When a free-standing 2.91 nm thick (110) film of OsSi (space group Pm-3m) (14 atomic layers) is calculated with r2SCAN meta-GGA, the relaxed interlayer distance between layers 1 and 2 from the top is 2.067 Å, the relaxed interlayer distance between layers 2 and 3 from the top is 2.078 Å and the relaxed interlayer distance between layers 3 and 4 from the top is 2.078 Å.

We ran r2SCAN meta-GGA on a free-standing 1.03 nm thick (0001) film of Pd2Al3 (space group P-3m1) (10 atomic layers, both faces Al-terminated and cut 1.02 Å above the next Pd layer) and found that its relaxed interlayer distance between layers 1 and 2 from the top is 0.854 Å, its relaxed interlayer distance between layers 2 and 3 from the top is 0.719 Å and its relaxed interlayer distance between layers 3 and 4 from the top is 0.986 Å.

When a free-standing 1.69 nm thick (110) film of Al2Sc (space group Fd-3m) (13 atomic layers, both faces Al-terminated) is calculated with r2SCAN meta-GGA, the relaxed interlayer distance between layers 1 and 2 from the top is 1.190 Å, the relaxed interlayer distance between layers 2 and 3 from the top is 1.403 Å and the relaxed interlayer distance between layers 3 and 4 from the top is 1.341 Å.

We ran r2SCAN meta-GGA on a free-standing 1.08 nm thick (0001) film of Os (space group P63/mmc) (5 atomic layers, with 7.7 Cl atoms/nm² adsorbed in an ordered layer on the top face) and found that its relaxed interlayer distance between layers 1 and 2 from the top is 2.053 Å, its relaxed interlayer distance between layers 2 and 3 from the top is 2.193 Å and its relaxed interlayer distance between layers 3 and 4 from the top is 2.184 Å.